According to hybrid DFT (HSE06), aluminum-site indium in corundum (aluminium oxide) (remark: the host's gap may be too narrow) has a transition level (2-/0) above Ev of 7.41 eV and a transition level (2-/0) below Ec of 0.70 eV.
According to hybrid DFT (HSE06), P on Se's site beside a vacancy of Se across the layer in free-standing monolayer 2H-WSe2 (remark: such values missed their lab check) has a donor level (0/+) above Ev of 0.10 eV, a donor level (0/+) below Ec of 1.97 eV, a CTL (+1/0) w.r.t. vacuum of -5.37 eV, an acceptor level (-/0) above Ev of 0.83 eV, an acceptor level (-/0) below Ec of 1.25 eV and a CTL (0/-1) w.r.t. vacuum of -4.65 eV.
At the HSE06 + a hydrogenic model with r²SCAN's band mass level, B on Si's site in FeSi-type RuSi [P213] (remark: an unsure finite-size correction; a level near a band edge may be too shallow; spin-orbit coupling matters here, and is left out; this method missed its lab check) shows an acceptor level (-/0) above Ev of 0.00 eV and an acceptor level (-/0) below Ec of 0.75 eV.
At the hybrid DFT (HSE06) level, Ge on N's site in β-Si3N4 [P63/m] (on the N site with 3 Si neighbours at a mean 1.74 Å, net spin 1 μB at charge 0 and 0 μB at charge -1, in a metastable form at charge 0) (remark: one charge is never the lowest (negative U); it has rearranged away from the named sites) shows an acceptor level (-/0) above Ev of 2.44 eV and an acceptor level (-/0) below Ec of 3.33 eV.
According to hybrid DFT (HSE06), interstitial As in diamond cubic Si [Fd-3m] (net spin 0 μB at charge +3 and 1 μB at charge +2) (remark: the same atoms are lower as another defect; it has rearranged away from the named sites; one charge is never the lowest (negative U)) has a triple donor level (2+/3+) above Ev of 0.42 eV and a triple donor level (2+/3+) below Ec of 0.72 eV.
At the HISS level, oxygen-site nitrogen in m-hafnium dioxide (O site with 3 Hf ligands, mean bond length 2.08 Å, net spin moment 0 μB when the charge is +3 and 1 μB when it is +2, metastable geometry at charge +2) (remark: one charge is never the lowest (negative U); this method missed its lab check) shows a triple donor level (2+/3+) above Ev of 1.89 eV and a triple donor level (2+/3+) below Ec of 4.69 eV.
According to G₀W₀@r²SCAN + r²SCAN relaxation energies, zirconium-site copper in monoclinic zirconium oxide (remark: less sure for a partly filled d or f shell; the host's gap may be too narrow; not converged with the cell's size; not checked against measurements) has a double donor level (+/2+) above Ev of 0.50 eV and a triple acceptor level (3-/2-) above Ev of 4.67 eV.
At the G₀W₀@r²SCAN + r²SCAN relaxation energies level, nitrogen-site boron in orthorhombic tritantalum pentanitride (4c site, 4-fold coordinated by tantalum, average site–Ta distance 2.14 Å) (remark: an unsure finite-size correction; not converged with the cell's size; not checked against measurements) shows a transition level (5+/6+) above Ev of 1.12 eV.
According to r²SCAN with HSE06 band edges, a silicon interstitial in wurtzite beryllia (remark: a lower state may be missing; not converged with the cell's size; an unsure finite-size correction; the host's gap may be too narrow) has a transition level (4-/2-) above Ev of 7.53 eV and a transition level (4-/2-) below Ec of 2.04 eV.
At the hybrid DFT (HSE06) level, (Sn_WV_S) pair in suspended monolayer 2H-WS2 (remark: a charge is only barely stable; such values missed their lab check) shows a double acceptor level (2-/-) above Ev of 2.28 eV, a double acceptor level (2-/-) below Ec of 0.08 eV and a CTL (-1/-2) w.r.t. vacuum of -3.83 eV.
At the DFT (r2SCAN) level, a nitrogen vacancy defect next to gallium-site scandium in alpha-gallium(III) nitride (net spin moment: 0 μB for charge +3, 1 μB for charge +2, metastable defect configuration for charge +2) (remark: the pair isn't bound at some charges; one charge would lose its carrier to a band; this method missed its lab check) shows a triple donor level (2+/3+) above Ev of -0.21 eV and a triple donor level (2+/3+) below Ec of 2.57 eV.
According to hybrid DFT (HSE06), Rh on Ge's site in GeSi3 [P-4m2] (an ordered alloy) (remark: less sure for a partly filled d or f shell; this method missed its lab check) has a donor level (0/+) above Ev of 0.43 eV, a donor level (0/+) below Ec of 0.50 eV, an acceptor level (-/0) above Ev of 0.72 eV and an acceptor level (-/0) below Ec of 0.21 eV.